Simulation summary

Task: estimate the HSE06 on r2SCAN geometries result for an H atom (of a hydroxyl; nearest O at 0.999 and 1.55 Å; its O has Ga at 1.86 Å (which has 4 O), Ga at 1.90 Å (4 O)) at interstitial H (charge -1; as a hydroxyl; nearest metals Ga at 2.4 Å, Ga at 2.5 Å, Ga at 2.5 Å, In at 2.9 Å and Ga at 3.2 Å) in amorphous In-Ga oxide (In:Ga = 1:2) (remark: such values missed their lab check, which had only other elements; a learned potential made the glass; metals trap two of the electrons, and in HSE06 such forms are almost never as stable as charge +1).
Answer: quadrupole coupling C_Q of ²H 0.192 MHz and field-gradient asymmetry η 0.05